layered perovskite distrontium ruthenate(001) surface (6.3 Å thick film) was studied in r2SCAN meta-GGA, where its calculated bandgap energy equals 0.0 eV. Within HISS, Fe4Pt4Ni(100) surface (space group No. 139) (8.1 Å thick film) is found to have a work function φ of 4.4 eV. The point defect V_{Al}⁰ (next to 6 Al, 6 Pt and 1 Rh) in RhPt3Al4 (space group No. 146) (32 atoms per supercell, pure elements as reference) was studied in SevenNet-0 (machine-learned potential), where its defect formation enthalpy ΔH_f equals 2.0 eV. Within r2SCAN meta-GGA, the (010) surface of Sr2HfPbO6 (space group P21/c) (11.8 Å film) is found to have a surface energy of 1.2 J m⁻². The point defect Se_{N} in CrMo2CN2 (space group No. 187) (1 out of 8) was studied in r2SCAN meta-GGA (remark: doubtful: the cells may be in different spin or electronic states, so their differences needn't come from the stated change), where its lattice parameter along the a axis equals 2.933 angstrom, its lattice constant c equals 8.413 angstrom and its volumetric strain based on volume per atom equals 9.909 %. The point defect V_{C}⁰ in ScCo2C (space group No. 180) (36 atoms/cell) was studied in DFT (PBEsol), where its DOS near E_F (about ±0.4 eV) equals 0.889 states/eV per atom, its degree of spin polarisation around E_F equals -14.83 %, its total spin magnetic moment of the cell equals 3.297 μ_B and its maximum local spin moment equals 0.824 μ_B. Within r2SCAN meta-GGA, CaZn3Ge2 (space group No. 12) is found to have a lattice parameter along the a axis of 16.02 angstrom, a cell parameter along the b axis of 4.072 angstrom, a lattice constant c of 7.572 angstrom, a mass density of 5.664 g/cm3, an average nearest-neighbor distance of 2.603 angstrom and a ∠(a, c) of the conventional cell of 115.1 °. Within DFT (PBEsol), Al3BAsP3 (space group No. 8) is found to have a polycrystalline longitudinal sound velocity of 7.586 km/s, a transverse sound velocity v_t of the polycrystalline aggregate of 4.332 km/s and a Debye temperature from elastic constants of 540.3 K. Within DFT (PBEsol), BeTlBr3 (space group No. 12) is found to have a frequency of the lowest Γ-point optical mode (negative values denote imaginary frequencies) of 12.27 1/cm. MnPt2Cu6(100) surface (space group No. 12) (21.0 Å thick film) was studied in DFT-LDA (remark: not the ground state; doubtful: it includes the strain energy of another functional's geometry), where its surface energy equals 2.5 J m⁻². Within PBEsol+DMFT, the point defect Bi_{Sb} in NiSnSb (space group No. 166) (1 out of 8) is found to have a max. long-lived d moment (PM state) of 0.053 μ_B and an instantaneous d-shell moment (maximum over sites) of 0.957 μ_B. Within HSE06 hybrid DFT, MgTaVO6 (space group No. 8) (remark: doubtful) is found to have an average electron effective mass of 2.23 m0.